First-principles data

DFT-r2SCAN gives the Ba2O8Si3(100) surface [P21] (O-terminated, with Ba beneath) an out-of-plane displacement of outer oxygen atoms (positive away from the slab centre) of -0.10 angstrom.

DFT-r2SCAN predicts that the HgO4W(110) surface [C2/c] (terminated by half a plane of Hg, with O beneath) has an out-of-plane displacement of outer mercury atoms (positive away from the slab centre) of -0.47 angstrom.

DFT-r2SCAN predicts that the N3ScY2(103) surface [Immm] (N3ScY2-terminated, with N3ScY2 beneath) has an out-of-plane displacement of outer nitrogen atoms (positive away from the slab centre) of -0.10 angstrom, an out-of-plane displacement of outer yttrium atoms (positive away from the slab centre) of 0.01 angstrom and an out-of-plane displacement of outer scandium atoms (positive away from the slab centre) of -0.19 angstrom.

DFT-r2SCAN gives the HK(100) surface [Fm-3m] (HK-terminated, with HK beneath) an out-of-plane displacement of outer potassium atoms (positive away from the slab centre) of -0.02 angstrom and an out-of-plane displacement of outer hydrogen atoms (positive away from the slab centre) of -0.04 angstrom.

r2SCAN+rVV10 predicts that the HfTe3(001) surface [P21/m] (terminated by 2 Te, with Hf beneath) has an out-of-plane displacement of outer tellurium atoms (positive away from the slab centre) of 0.00 angstrom.

DFT-r2SCAN predicts that the (110) surface of L12 HfAl3 [Pm-3m] (ending in half a plane of HfAl over 2 Al) has an out-of-plane displacement of outer hafnium atoms (positive away from the slab centre) of -0.18 angstrom and an out-of-plane displacement of outer aluminum atoms (positive away from the slab centre) of 0.03 angstrom.

DFT-r2SCAN predicts that the Al7GaO12(01-12) surface [R-3] (terminated by half a plane of O, with 4 O and 4 Al beneath) has an out-of-plane displacement of outer oxygen atoms (positive away from the slab centre) of 0.06 angstrom.

DFT-r2SCAN gives the CaN(001) surface [C2/m] (Ca-terminated, with N beneath) an out-of-plane displacement of outer calcium atoms (positive away from the slab centre) of -0.11 angstrom.

DFT-r2SCAN gives the ThCr2Si2-type Co2Si2Sr(103) surface (Co-terminated, with Si beneath) an out-of-plane displacement of outer cobalt atoms (positive away from the slab centre) of -0.39 angstrom.

DFT-r2SCAN predicts that the Ag2Sn2Sr(001) surface [I4/mmm] (terminated by half a plane of Ag, with Sn beneath) has an out-of-plane displacement of outer silver atoms (positive away from the slab centre) of -0.65 angstrom.

r2SCAN+rVV10 gives the 2H-Se2W(0001) surface (Se-terminated, with W beneath) an out-of-plane displacement of outer selenium atoms (positive away from the slab centre) of 0.00 angstrom.

r2SCAN+rVV10 predicts that the AsCa2(110) surface [I4/mmm] (terminated by half a plane of Ca, with CaAs beneath) has an out-of-plane displacement of outer calcium atoms (positive away from the slab centre) of -0.05 angstrom.

DFT-r2SCAN gives the Cu2O5W(10-1) surface [C2/m] (O-terminated, with O beneath) an out-of-plane displacement of outer oxygen atoms (positive away from the slab centre) of 0.02 angstrom.

DFT-r2SCAN gives the (100) surface of Y2Mo3Si4 [P21/c] (ending in Si over Y) an out-of-plane displacement of outer silicon atoms (positive away from the slab centre) of -0.03 angstrom.

DFT-r2SCAN predicts that the Cl4GaLi(001) surface [P21/c] (terminated by 2 Cl, with Li beneath) has an out-of-plane displacement of outer chlorine atoms (positive away from the slab centre) of 0.04 angstrom.

r2SCAN+rVV10 predicts that the Al2Mg2Se5(0001) surface [P-3m1] (Se-terminated, with Al beneath) has an out-of-plane displacement of outer selenium atoms (positive away from the slab centre) of 0.00 angstrom.